Li3Cr3GeO8 (R-3m)
functional: r2SCAN+U
electron density of states mass: 6.1 m_e
effective density of conduction states at 300 K: 3.8e+20 per cm³
distance to the next conduction band of its spin: 0.02 eV
hole mass: 5.4 m_e
hole density of states mass: 7.1 m_e
effective density of valence states at 300 K: 4.7e+20 per cm³